hexagonal MoS₂(0001) on PbS(111) was studied in r²SCAN+rVV10, where its W_sep equals 0.26 J m-2, its closest atomic contact across the interface equals 3.29 Å and its interfacial dipole energy equals 0.55 eV. Pt3V on amorphous ZrO2 was studied in r2SCAN meta-GGA (remark: a learned potential made the glass), where its vacuum WF of the gate electrode with the dielectric removed equals 4.717 eV and its work of separation with slabs frozen at the interface geometry equals 2.321 J m-2. the InGaN₂(100) [wurtzite (11-20)]/CaS(100) heterointerface was studied in r²SCAN+rVV10 with HSE06 band edges, where its barrier height for holes going from InGaN₂ to CaS equals 0.75 eV and its barrier height for electrons going from CaS to InGaN₂ equals -1.05 eV. Sr₄As₂O(110) contacted by SrPd₅(101̄0) was studied in r²SCAN+rVV10 with HSE06 band edges (remark: this method failed a lab check: a barrier's change between two metals on one substrate), where its ΦBn equals 1.11 eV and its ΦBp equals 0.63 eV. largely disordered Hf₃Ni on top of Al₂O₃, interfacial oxygen 7 nm⁻² was studied in r2SCAN meta-GGA (remark: a learned potential made the glass; this method failed its lab check), where its effective metal work function equals 3.565 eV. Within r²SCAN+rVV10, LaOF(001) on δ-NbN(100) (remark: this method missed its lab check) is found to have an out-of-plane static dielectric constant of the film material (bulk value) of 10.7 and an optical dielectric constant of the film's bulk crystal along the film normal of 3.15. CuS(0001) on Ca₃VN₃(010) was studied in r²SCAN+rVV10 (remark: this method failed a lab check: work of separation), where its W_sep equals 1.45 J m-2. Within r²SCAN+rVV10, 1L BiOI on a MoSi₂(110) electrode is found to have an unrelaxed interfacial cleavage energy of 0.632 J m-2, an interface distance d of 3.019 Å, a contact work function of 4.191 eV and a vacuum-level shift ΔE_vac upon sheet adsorption of -0.024 eV. the InGaSb₂(112) [zincblende (110)]/InAs(110) heterointerface, fit 2 was studied in r²SCAN+rVV10 with HSE06 band edges (remark: not checked against measurements), where its barrier height for holes going from InGaSb₂ to InAs equals 0.66 eV and its barrier height for electrons going from InAs to InGaSb₂ equals 0.49 eV. Within r²SCAN+rVV10, Zr₃Si(100) on MgGeP₂(100) (remark: this method failed a lab check: work of separation) is found to have a W_sep of 3.24 J m-2. I41/amd YSi2(101) on P63/m Si3N4(10-10) was studied in r²SCAN+rVV10 (remark: this method failed a lab check: work of separation), where its W_sep equals 2.63 J m-2. Within r²SCAN with HSE06 band edges, V₅Si₃ on AlSb(110) (remark: this method failed its lab check) is found to have a ΦBn of 0.69 eV and a ΦBp of 0.88 eV. Tc(101̄0) on YGe(001) was studied in r²SCAN+rVV10, where its W_sep equals 2.94 J m-2, its closest atomic contact across the interface equals 2.57 Å and its Φ(Tc) − Φ(YGe) equals 1.36 eV. Within r²SCAN+rVV10, Rh₂P(110) on TaN(101̄1) [P6̄2m] is found to have a W_sep of 2.88 J m-2, a closest atomic contact across the interface of 1.99 Å and a Φ(Rh₂P) − Φ(TaN) of 0.83 eV. NbAs₂(101̄) on La₂BiO₂(103) was studied in r²SCAN+rVV10, where its W_sep equals 0.84 J m-2, its closest atomic contact across the interface equals 1.92 Å and its Φ(NbAs₂) − Φ(La₂BiO₂) equals 1.51 eV. YOF(0001) contacted by PtTe(0001) was studied in r²SCAN+rVV10 with HSE06 band edges (remark: this method failed a lab check: a barrier's change between two metals on one substrate), where its ΦBn equals 3.96 eV and its ΦBp equals 2.70 eV. Within r2SCAN meta-GGA, Y₃Si₅ on Si(111), with segregated Sn is found to have an interfacial energy of 0.30 J m-2. Pnnm FeSe2(010) on P41212 SiO2(100) was studied in r²SCAN+rVV10, where its closest atomic contact across the interface equals 1.96 Å. PdCu on GaAs(100) was studied in r2SCAN meta-GGA, where its interfacial energy equals 0.19 J m-2. Lu on InAs(100) was studied in r²SCAN with HSE06 band edges (remark: this method failed a lab check: a barrier's change between two contacts on one III–V crystal; this method failed a lab check: a barrier's change between two nitrides or other such compounds on Si or Ge), where its ΦBn equals -0.69 eV and its ΦBp equals 0.94 eV. crystalline WAlC2 on amorphous Al2O3 with 4.5 O/nm² between them was studied in r2SCAN meta-GGA (remark: a learned potential made the glass; this method failed its lab check), where its effective metal work function equals 4.054 eV. Within r²SCAN+rVV10 with HSE06 band edges, 1L antimonene on a VS₂ electrode (remark: this method failed a lab check: a barrier's change between two contacts, against spectra) is found to have a ΦBn of 1.427 eV and a ΦBp of 0.042 eV. Within r²SCAN+rVV10, SrNb₂O₆(010) on Sb₂S₃(100) is found to have a W_sep of 0.62 J m-2, a closest atomic contact across the interface of 2.31 Å and an interfacial dipole energy of -0.27 eV. Rh(001) on KBr(110) (rock salt structure) was studied in r²SCAN+rVV10 with HSE06 band edges, where its ΦBn equals 2.24 eV. Within r²SCAN+rVV10 with HSE06 band edges, Sb₂S₃(101) contacted by V₂AlC(0001) (remark: this method failed a lab check: a barrier's change between two metals on one substrate) is found to have a ΦBn of 1.05 eV and a ΦBp of 0.74 eV. Within r²SCAN with HSE06 band edges, VSb₂ on SiGe(110) (remark: this method failed its lab check) is found to have a ΦBn of 0.65 eV and a ΦBp of 0.38 eV. Cr(110) on TaSi2(11−21) (C40 structure) was studied in r²SCAN+rVV10 (remark: this method failed its lab check), where its W_sep equals 4.14 J m-2, its min(W_sep, 2γ_metal) equals 4.14 J m-2 and its contact angle θ equals 71 degrees. VIr on F-terminated diamond(110) was studied in r²SCAN with HSE06 band edges (remark: this method failed its lab check), where its ΦBn equals 0.91 eV and its ΦBp equals 4.39 eV. the ZnTiO₃(101̄4)–Cr(110) interface was studied in r²SCAN+rVV10 (remark: this method failed a lab check: a work of adhesion's change between two substrates), where its W_sep equals 2.18 J m-2, its min(W_sep, 2γ_metal) equals 2.18 J m-2 and its contact angle θ equals 108 degrees. MgO(100) on Fe(100) was studied in r²SCAN+rVV10 (remark: this method missed its lab check), where its out-of-plane ε∞ of the film equals 3.02. Within r2SCAN meta-GGA, HfN on GaP(110) is found to have an interfacial energy of 1.24 J m-2. Within r²SCAN+rVV10, Pb(001) on MgTiO3(0001) (ilmenite structure) is found to have an interface spacing of 2.53 Å.